Calculated properties

## cubic Y2O3 (Ia-3), Ge on Y's site next to Hf on Y's site, charge -1, spin 1/2, on the Y site with 6 O at a mean 2.28 Å and the Y site with 6 O at a mean 2.28 Å, about C1 symmetry, nucleus: Ge with 2 O at 1.91 to 1.95 Å, part of the defect and with the most spin
r2SCAN on HSE06 geometries results
⁷³Ge quadrupolar coupling constant: 48.3 MHz
atomic spin population (Voronoi partitioning): 0.534 electrons

## AlN, zinc–germanium complex (Zn_Al–Ge_Al), charge +1, spin 1/2, about C1 symmetry, nucleus: Ge with 4 N at 1.83 to 1.88 Å, part of the defect, 3.76 Å from the atom with the most spin
DD-PBE0 on HSE06 geometries results
⁷³Ge quadrupolar coupling constant: 13.4 MHz
atomic spin population (Voronoi partitioning): -0.001 electrons

## rutile GeO2 (#136), iridium-for-germanium substitution, charge +1, spin 1, about D2h symmetry, nucleus: Ge with 6 O at 1.85 to 1.92 Å, 2.94 Å from the atom with the most spin, mean of 2 alike
DFT-HSE06 results
⁷³Ge quadrupolar coupling constant: 21.0 MHz
electric field gradient asymmetry parameter: 0.79
atomic spin population (Voronoi partitioning): -0.003 electrons
site-projected net spin of s character (PAW sphere): -0.002 electrons
p-orbital spin population in the atom's PAW sphere: -0.002 electrons

## diamond (C), vacancy–germanium complex (V_C–Ge_C), charge 0, spin 1, about D3d symmetry, nucleus: Ge with 6 C at 2.02 to 2.03 Å, part of the defect, 2.02 Å from the atom with the most spin
DD-PBE0 on HSE06 geometries results
⁷³Ge quadrupolar coupling constant: -14.3 MHz
atomic spin population (Voronoi partitioning): -0.009 electrons